- ZnO, vacancy-S pair (V_O–S_O), charge +1, spin 1/2, about Cs symmetry, nucleus: Zn with 3 O at 1.93 to 1.94 Å, 3.07 Å from the atom with the most spin, mean of 2 alike: PBEsol on HSE06 geometries (remark: this charge is never the stable one; the isotropic part lacks core polarization) a_iso(⁶⁷Zn) 72.5 MHz, axial hyperfine parameter b(⁶⁷Zn) (where A∥ = a + 2b) 5.57 MHz